Calculated properties

Task: estimate the PET-OMat-S (machine-learned potential) result for OsGa$_{3}$ (P4$_{2}$/mnm) (biaxially strained by +1.2% in the (001) plane).
Answer: volume 19 Å³/atom

Task: estimate the PBEsol result for Zn$_{2}$HgSe$_{3}$ (I2$_{1}$2$_{1}$2$_{1}$).
Answer: density of states within about 0.4 eV of the Fermi level 0.068 states/eV per atom

Q: What does LAK give for RhSi (P213) (on the lattice of CoSi)?
A: The density of states within about 0.2 eV of the Fermi level is 0.084 states/eV per atom.

Q: What does PET-MAD-S 1.6 (machine-learned potential) give for Ga$_{2}$B$_{3}$As$_{3}$Sb$_{2}$ (Imm2)?
A: The shear modulus (Hill average) is 64.98 GPa, the Young's modulus (Hill average) is 157.6 GPa, the Poisson's ratio (Hill average) is 0.212, the Vickers hardness (empirical estimate) is 9.812 GPa, the longitudinal speed of sound in a polycrystal is 5.616 km/s and the transverse speed of sound in a polycrystal is 3.394 km/s.

Q: What does r²SCAN give for RbAgTiF$_{6}$ (P312) (remark: doubtful)?
A: The electron effective mass is 6.43 m_e.

Q: What does HSE06 give for Zn$_{4}$BiTeSBr (I$\bar{4}$m2)?
A: The calculated band gap is 0.0 eV.

Q: What does DD-r²SCANH+SOC give for Sn2ZrF8 (C2/m)?
A: The calculated smallest direct gap is 6.751 eV.

Q: What does r²SCAN give for AgCuZn$_{2}$ (I$\bar{4}$m2)?
A: The resistivity times mean free path, ρλ (along c) is 12.41 10⁻¹⁶ Ω m².